Simulation summary

| Formula | Space group | Theory | Result |
|---|---|---|---|
| ordered MgIn$_{0.5}$Al$_{0.5}$ | P4/mmm | r2SCAN | ρλ along the worst axis 9.94 ×10⁻¹⁶ Ω m² |
| Ti$_{4}$Ru$_{3}$Al | Pmmm | r2SCAN | ρλ along the worst axis 30.7 ×10⁻¹⁶ Ω m² |
| Sr$_{2}$Ni$_{3}$IrSb$_{4}$ | P-4m2 | r2SCAN | ρλ along the worst axis 41.7 ×10⁻¹⁶ Ω m²; current spin polarization 2 % |
| LaPdIn6 | P4/mmm | r2SCAN | ρλ along the worst axis 32.2 ×10⁻¹⁶ Ω m² |
| Y$_{3}$Te$_{2}$Se$_{2}$ | C2/m | r²SCAN+rVV10 | ρλ along the worst axis 43.9 ×10⁻¹⁶ Ω m² |
| Ca$_{2}$Rh$_{2}$Sn$_{3}$ | C2/m | r2SCAN | ρλ along the worst axis 28.8 ×10⁻¹⁶ Ω m² |
| BaAg$_{3}$Si | I4mm | r2SCAN | ρλ along the worst axis 27.4 ×10⁻¹⁶ Ω m² |
| Ba2Ag6ZnSn | R-3m | r2SCAN | ρλ along the worst axis 29.4 ×10⁻¹⁶ Ω m² |
| TiSnSe | P4/nmm | r2SCAN | ρλ along the worst axis 386 ×10⁻¹⁶ Ω m²; current spin polarization -45 % |
| NiIr | Pnma | r2SCAN | ρλ along the worst axis 13.3 ×10⁻¹⁶ Ω m²; current spin polarization 4 % |
| Y3C2 | R-3c | r2SCAN | ρλ along the worst axis 95.1 ×10⁻¹⁶ Ω m²; current spin polarization 1 % |
| Sc$_{4}$Rh$_{3}$Ag | P4/mmm | r2SCAN | ρλ along the worst axis 16.4 ×10⁻¹⁶ Ω m² |